Calculated properties

[r2SCAN-L] YBiO4 in P2/c, element: O: average σ_iso(¹⁷O) = -226 ppm, site-to-site variation in ¹⁷O isotropic magnetic shielding = 43 ppm